First-principles data

hexagonal ErInO₃ by the study of doping limits (r²SCAN, against HSE06's band edges) => n-type Fermi-level pinning position below the conduction band edge -0.99 eV, p-type Fermi level limit above E_v 0.93 eV
Al3 Bi1 Cr4 Mg4 S16(110) surface (space group P2/m, no. 10) by r²SCAN (remark: may be polar) => surface energy 0.74 J/m²
DyPdCd2 (space group Cmcm) by r²SCAN => bulk modulus 86 GPa
MgIn₂Te₄ (magnesium indium telluride) (space group I-4, no. 82) by HSE06 => calculated bandgap energy 2.02 eV